## PaIrPd2 (P4/mmm, #123)
r²SCAN results
Pd 4d PDOS per atom integrated over occupied states: 9.1
barycentre of the filled part of the Pd 4d band referenced to the Fermi energy: -4.16 eV

## Ni8As2P (C2/m, #12)
r²SCAN results
P 3p PDOS per atom integrated over occupied states: 3.8
barycentre of the filled part of the P 3p band referenced to the Fermi energy: -6.01 eV

## KAgZrSeS2 (P2_1/m, #11)
r²SCAN results
K 3p PDOS per atom integrated over occupied states: 6.0
occupied K 3p band center relative to the valence band maximum: -14.20 eV
Ag 4d PDOS per atom integrated over occupied states: 9.8
occupied Ag 4d band center relative to the valence band maximum: -4.46 eV
Zr 4d PDOS per atom integrated over occupied states: 2.6
Se 4p PDOS per atom integrated over occupied states: 4.8

## C9H13NOS2 (P2_1/m, #11)
r2SCAN+rVV10 results
C 2p PDOS per atom integrated over occupied states: 2.8
occupied C 2p band center relative to the valence band maximum: -4.56 eV
H 1s PDOS per atom integrated over occupied states: 0.7
occupied H 1s band center relative to the valence band maximum: -4.53 eV
O 2p PDOS per atom integrated over occupied states: 4.5
occupied O 2p band center relative to the valence band maximum: -3.62 eV

## Gd4Te3Se4 (C2/m)
r2SCAN+rVV10 results
Gd 5d PDOS per atom integrated over occupied states: 1.9
Gd 4f PDOS per atom integrated over occupied states: 7.1
occupied Gd 4f band center relative to the valence band maximum: -4.65 eV
Te 5s PDOS per atom integrated over occupied states: 1.8
occupied Te 5s band center relative to the valence band maximum: -10.25 eV
Te 5p PDOS per atom integrated over occupied states: 4.4

## LaAl3Si2 (P6/mmm, #191)
r²SCAN results
La 5d PDOS per atom integrated over occupied states: 2.3
barycentre of the filled part of the La 5d band referenced to the Fermi energy: -2.55 eV
La 4f PDOS per atom integrated over occupied states: 0.2
barycentre of the filled part of the La 4f band referenced to the Fermi energy: -1.31 eV
Al 3p PDOS per atom integrated over occupied states: 2.0
barycentre of the filled part of the Al 3p band referenced to the Fermi energy: -4.61 eV

## (H3O)K2UO2(C2O4)2(HSeO3)·H2O (P-1, #2)
r2SCAN+U results
K 3p PDOS per atom integrated over occupied states: 6.0
occupied K 3p band center relative to the valence band maximum: -10.95 eV
U 6d PDOS per atom integrated over occupied states: 1.7
occupied U 6d band center relative to the valence band maximum: -3.85 eV
U 5f PDOS per atom integrated over occupied states: 2.5
occupied U 5f band center relative to the valence band maximum: -1.97 eV

## Ru3Ga2Al (Cmmm)
r²SCAN results
Ru 4d PDOS per atom integrated over occupied states: 7.5
barycentre of the filled part of the Ru 4d band referenced to the Fermi energy: -2.11 eV
Ga 4s PDOS per atom integrated over occupied states: 0.9
barycentre of the filled part of the Ga 4s band referenced to the Fermi energy: -7.50 eV
Ga 4p PDOS per atom integrated over occupied states: 2.0
barycentre of the filled part of the Ga 4p band referenced to the Fermi energy: -3.92 eV

## CdInPuCl6 (P-31c, #163)
r2SCAN+U results
Pu 5f PDOS per atom integrated over occupied states: 5.2
occupied Pu 5f band center relative to the valence band maximum: -0.58 eV
Cl 3p PDOS per atom integrated over occupied states: 5.5
occupied Cl 3p band center relative to the valence band maximum: -2.74 eV

## SnMo6S8 Chevrel phase
r²SCAN results
Sn 5s PDOS per atom integrated over occupied states: 1.9
barycentre of the filled part of the Sn 5s band referenced to the Fermi energy: -6.01 eV
Sn 5p PDOS per atom integrated over occupied states: 1.5
Mo 4d PDOS per atom integrated over occupied states: 5.1
barycentre of the filled part of the Mo 4d band referenced to the Fermi energy: -2.62 eV
S 3p PDOS per atom integrated over occupied states: 4.5

## NiAsS (Pmn21)
r²SCAN results
Ni 3d PDOS per atom integrated over occupied states: 8.7
barycentre of the filled part of the Ni 3d band referenced to the Fermi energy: -2.86 eV
As 4s PDOS per atom integrated over occupied states: 1.8
barycentre of the filled part of the As 4s band referenced to the Fermi energy: -11.40 eV
As 4p PDOS per atom integrated over occupied states: 3.3
barycentre of the filled part of the As 4p band referenced to the Fermi energy: -4.35 eV

## ScZr4Pt5Sn5 (R3m, #160)
r²SCAN results
Sn 5s PDOS per atom integrated over occupied states: 1.4
barycentre of the filled part of the Sn 5s band referenced to the Fermi energy: -7.49 eV
Sn 5p PDOS per atom integrated over occupied states: 3.1
barycentre of the filled part of the Sn 5p band referenced to the Fermi energy: -2.55 eV

## Ca3MgMnO6 (R-3c, #167)
r2SCAN+U results
Mn 3d PDOS per atom integrated over occupied states: 4.8
occupied Mn 3d band center relative to the valence band maximum: -3.46 eV
O 2p PDOS per atom integrated over occupied states: 5.3
occupied O 2p band center relative to the valence band maximum: -1.86 eV

## NiCu3Ga2 (C2/m, #12)
r²SCAN results
Ni 3d PDOS per atom integrated over occupied states: 8.9
barycentre of the filled part of the Ni 3d band referenced to the Fermi energy: -2.01 eV
Cu 3d PDOS per atom integrated over occupied states: 9.8
barycentre of the filled part of the Cu 3d band referenced to the Fermi energy: -3.23 eV
Ga 4s PDOS per atom integrated over occupied states: 1.2
barycentre of the filled part of the Ga 4s band referenced to the Fermi energy: -7.07 eV

## BaMgPt2In (I-4m2, #119)
r²SCAN results
In 5p PDOS per atom integrated over occupied states: 2.4
barycentre of the filled part of the In 5p band referenced to the Fermi energy: -3.24 eV

## HfTi4Bi4 (I4/m, #87)
r²SCAN results
Hf 5d PDOS per atom integrated over occupied states: 3.1
barycentre of the filled part of the Hf 5d band referenced to the Fermi energy: -1.73 eV
Ti 3d PDOS per atom integrated over occupied states: 2.9
barycentre of the filled part of the Ti 3d band referenced to the Fermi energy: -1.36 eV
Bi 6s PDOS per atom integrated over occupied states: 1.7
barycentre of the filled part of the Bi 6s band referenced to the Fermi energy: -11.04 eV

## SrLaCuSbO6 (Pc, #7)
r2SCAN+U results
Sb 5s PDOS per atom integrated over occupied states: 0.7
occupied Sb 5s band center relative to the valence band maximum: -7.95 eV
Sb 5p PDOS per atom integrated over occupied states: 1.0
occupied Sb 5p band center relative to the valence band maximum: -4.58 eV
O 2p PDOS per atom integrated over occupied states: 5.1
occupied O 2p band center relative to the valence band maximum: -2.17 eV

## CeZr2F11 (Ibam, #72)
r2SCAN+U results
Ce 5d PDOS per atom integrated over occupied states: 0.8
occupied Ce 5d band center relative to the valence band maximum: -6.41 eV
Ce 4f PDOS per atom integrated over occupied states: 1.1
occupied Ce 4f band center relative to the valence band maximum: -0.24 eV
Zr 4d PDOS per atom integrated over occupied states: 1.4
occupied Zr 4d band center relative to the valence band maximum: -6.97 eV

## Mg8In3 (P-1, #2)
r²SCAN results
In 5s PDOS per atom integrated over occupied states: 1.6
barycentre of the filled part of the In 5s band referenced to the Fermi energy: -6.01 eV
In 5p PDOS per atom integrated over occupied states: 3.9
barycentre of the filled part of the In 5p band referenced to the Fermi energy: -2.53 eV

## Na2CaIrCl8 (P2/m, #10)
r2SCAN+rVV10 results
Ir 5d PDOS per atom integrated over occupied states: 7.1
occupied Ir 5d band center relative to the valence band maximum: -3.16 eV
Cl 3p PDOS per atom integrated over occupied states: 5.5
occupied Cl 3p band center relative to the valence band maximum: -2.20 eV

## VMoNi4 (C2/m, #12)
r²SCAN results
V 3d PDOS per atom integrated over occupied states: 3.9
barycentre of the filled part of the V 3d band referenced to the Fermi energy: -2.29 eV
Mo 4d PDOS per atom integrated over occupied states: 5.4
barycentre of the filled part of the Mo 4d band referenced to the Fermi energy: -3.15 eV
Ni 3d PDOS per atom integrated over occupied states: 8.8
barycentre of the filled part of the Ni 3d band referenced to the Fermi energy: -2.25 eV

## La3PtO7 (Cmcm)
r²SCAN results
La 5d PDOS per atom integrated over occupied states: 1.1
barycentre of the filled part of the La 5d band referenced to the Fermi energy: -2.54 eV
La 4f PDOS per atom integrated over occupied states: 0.2
barycentre of the filled part of the La 4f band referenced to the Fermi energy: -1.58 eV
Pt 5d PDOS per atom integrated over occupied states: 7.4
barycentre of the filled part of the Pt 5d band referenced to the Fermi energy: -4.25 eV

## LaNiCuGaSn (P4/nmm, #129)
r²SCAN results
Sn 5s PDOS per atom integrated over occupied states: 1.4
barycentre of the filled part of the Sn 5s band referenced to the Fermi energy: -7.83 eV
Sn 5p PDOS per atom integrated over occupied states: 2.8
barycentre of the filled part of the Sn 5p band referenced to the Fermi energy: -3.32 eV

## BaNiRu2O8 (C2/m)
r2SCAN+U results
Ba 5p PDOS per atom integrated over occupied states: 5.9
occupied Ba 5p band center relative to the valence band maximum: -12.13 eV
Ni 3d PDOS per atom integrated over occupied states: 8.2
occupied Ni 3d band center relative to the valence band maximum: -3.62 eV
Ru 4d PDOS per atom integrated over occupied states: 5.4
occupied Ru 4d band center relative to the valence band maximum: -5.76 eV